Q: What does LAK on r2SCAN geometries give for an O atom (bonded to 1 Ga and 3 Zn; 3.00 Å from the defect) at an O vacancy (charge +2; the missing O was bonded to 2 Ga and 1 Zn; nearest metals Ga at 1.9 Å, Ga at 2.0 Å, Zn at 2.7 Å, Zn at 2.8 Å and Zn at 3.2 Å) in a-InGaZnO4 cooled at a rate of 3 × 10¹² K/s (remark: such values missed their lab check; a learned potential made the glass; the sign means little, as η is near 1)?
A: The oxygen-17 quadrupolar coupling C_Q is 2.20 MHz.